Crystal	Symmetry	Case	Theory	Energy relative to the unstrained cell [meV/atom]	Mean in-plane stress, positive in tension [GPa]
TlPF₆	#166	under biaxial strain of +1.6% in the (0001) plane	DFT (PBEsol)	0.665	0.419